Simulation summary

[AM05] Y2GeSiO7 (Cm), neutral Ge-on-Si antisite, 55-atom cell: calculated largest energy gap near the Fermi level = 4.455 eV, calculated gap between the highest occupied and lowest unoccupied levels = 4.455 eV
[DFT (PBEsol)] La2PtO4 (I4/mmm): average volume per atom = 14.6 Å^3/atom
[AM05] calcium stannate (R-3), (0001) surface plane, slab thickness = 20.3 Å: E_vac − E_CBM = 0.94 eV
[DFT (PBE)] Cd2SbPS6, neutral Cd vacancy in a sheet, 30-atom cell, from the pure elements (remark: doubtful: it includes the strain energy of another functional's geometry): energy of formation = 3.00 eV